DFT results

Calculations on the reaction O-H* + SiMe3(NHSiMe3) + MeNH2 → O-SiMe3* + SiMe3(NH2) + MeNH2 (first ligand exchange) on α-cristobalite SiO2(101) with a single-silanol density of 4.9 nm⁻² (1.63 nm² cell) with r2SCAN+rVV10 yield a vacuum-aligned highest occupied eigenvalue of the initial slab of -8.31 eV, a vacuum-referenced LUMO level of the slab prior to the reaction of -1.60 eV, a slab HOMO energy vs. vacuum after reaction (any gas-phase product removed) of -7.36 eV and a slab LUMO energy relative to vacuum after the reaction step (any gaseous product removed) of -1.16 eV.
With r2SCAN+rVV10, we obtain for the etch step (*Ge)2Ge(OH)2 + HF(g) → (*Ge)GeF(OH)2 + *GeH (HF breaking the Ge-Ge back bond; once the site has reacted with 1 H2O) on Ge(100)-2×1 with the dangling bond of every dimer atom saturated by one H (1.28 nm² cell) (remark: its k-points omit Γ, so the gap may be too wide) a pre-reaction highest occupied energy level of the slab with respect to vacuum of -4.94 eV and an E_LUMO − E_vac of the slab before reaction of -3.51 eV.
Calculations on the reaction O-H* + Si2Cl6 → O-Si(SiCl3)Cl2* + HCl (first ligand exchange; SiCl3 = trichlorosilyl) on hydroxylated monoclinic HfO2 (-111) with terminal OH, bridging OH and H2O densities of 2.3, 2.3 and 2.3 nm⁻² respectively (1.31 nm² cell) with r2SCAN+rVV10 yield a vacuum-aligned highest occupied eigenvalue of the initial slab of -6.56 eV and a vacuum-referenced LUMO level of the slab prior to the reaction of -1.74 eV.
With r2SCAN+rVV10, we obtain for the etch step (*N)3SiF + CF4(g) → (*N)2SiF2 + *N(CF3) (CF4 breaking the Si-N back bond) on amorphous Si3N4 with F and NH surface densities of 4.3 and 4.3 nm⁻², respectively (at the Si that starts bonded to F at 1.58, N at 1.73, N at 1.77 and N at 1.80 Å, whose 1.73 Å bond breaks, 1.16 nm² cell) (remark: one patch of a glass that a learned potential made; one site of one small amorphous model; the surface is metastable, as it has a lower form) a pre-reaction highest occupied energy level of the slab with respect to vacuum of -6.24 eV and an E_LUMO − E_vac of the slab before reaction of -2.20 eV.
With r2SCAN+rVV10, we obtain for the etch step *InF + HF(g) → *InF-F + H (on 1 O) (HF splitting its H-F bond; once the site has reacted with 1 HF) on pristine bixbyite In2O3(111) (1.78 nm² cell) a pre-reaction highest occupied energy level of the slab with respect to vacuum of -6.40 eV, an E_LUMO − E_vac of the slab before reaction of -5.01 eV and an outward dipole moment of the cell with the products adsorbed, relative to the unreacted surface of -0.26 e Å.
With r2SCAN+rVV10, we obtain for the etch step (*Cl)(*O)(*OH)2AlCl2 → the surface without it + AlCl3(g) (AlCl3 leaving; once the site has reacted with 3 HCl) on unpassivated surface of amorphous Al2O3 (at the Al that starts bonded to O at 1.87, O at 1.94, O at 1.99, Cl at 2.25, Cl at 2.35 and Cl at 2.43 Å, whose 1.94 Å bond breaks, whose 1.87 Å bond breaks, whose 1.99 Å bond breaks, 1.11 nm² cell) (remark: one patch of a glass that a learned potential made) a pre-reaction highest occupied energy level of the slab with respect to vacuum of -7.68 eV, an E_LUMO − E_vac of the slab before reaction of -3.85 eV, a slab HOMO energy vs. vacuum after reaction, with any gas-phase product removed of -6.79 eV and a lowest unoccupied energy level of the slab relative to vacuum after the reaction step and removal of any gaseous product of -2.55 eV.
Calculations on the reaction GaCl3(g) + H* → GaCl2* + HCl(g) (exchange with a surface group; the molecule's Cl atom bonds to the surface group's H atom, and the rest of the molecule stays on the surface) at a surface P atom on (001)-oriented GaP (2×2 surface, H-covered) (one H on each dimer, 1.18 nm² cell) with r2SCAN+rVV10 (remark: its k-points omit Γ, so the gap may be too wide) yield a vacuum-aligned highest occupied eigenvalue of the initial slab of -5.05 eV, a vacuum-referenced LUMO level of the slab prior to the reaction of -3.17 eV, a slab HOMO energy vs. vacuum after reaction (any gas-phase product removed) of -5.45 eV and a slab LUMO energy relative to vacuum after the reaction step (any gaseous product removed) of -3.60 eV.
Calculations on the etch step (*Si)2(*SiH)Si• + CH3Cl(g) → (*Si)2(*SiH)SiCl + CH3(g) (the dangling bond taking Cl from CH3Cl) on Si(100)-2×1 with the dangling bond of every dimer atom saturated by one H (1.18 nm² cell) with r2SCAN+rVV10 (remark: its k-points omit Γ, so the gap may be too wide) yield a pre-reaction highest occupied energy level of the slab with respect to vacuum of -5.10 eV, an E_LUMO − E_vac of the slab before reaction of -3.97 eV and a slab HOMO energy vs. vacuum after reaction, with any gas-phase product removed of -5.46 eV.